Q: What does HISS give for alpha′-CoFe ((110) biaxial strain, ε = -1.2%)?
A: The lowest ω_opt(Γ) (< 0 if imaginary) is 282.9 1/cm.

Q: What does MACE-MPA-0 (machine-learned potential) give for Ti3ZnAl2 (#123)?
A: The lowest ω_opt(Γ) (< 0 if imaginary) is 120.3 1/cm.

Task: estimate the DFT-HSE06 result for AlBNP (#25).
Answer: lowest ω_opt(Γ) (< 0 if imaginary) 282.5 1/cm

Q: What does DFT-HSE06 give for MgZnHg2SeTe3 (#25)?
A: The lowest ω_opt(Γ) (< 0 if imaginary) is 25.76 1/cm.

Task: estimate the DFT-HSE06 result for V4GaGe (#123) ((001) biaxial strain, ε = +2%).
Answer: lowest ω_opt(Γ) (< 0 if imaginary) 129.3 1/cm

Q: What does DFT-PBEsol give for Sc2ZrZn (#99)?
A: The lowest ω_opt(Γ) (< 0 if imaginary) is 111.2 1/cm, the basal-plane resistivity due to electron-phonon scattering at 300 K is 89.31 micro-ohm cm, the e-ph resistivity at 300 K (I ∥ c) is 116.9 micro-ohm cm, the electron-phonon interaction constant lambda is 0.623 and the mean free path of electrons at 300 K is 1.702 nm.

Task: estimate the DFT-PBEsol result for Ba4MgZn3Ge4 (#121).
Answer: lowest ω_opt(Γ) (< 0 if imaginary) 61.28 1/cm

Task: estimate the DFT-HSE06 result for Sr3Ga2SnSi (#44).
Answer: lowest ω_opt(Γ) (< 0 if imaginary) 58.05 1/cm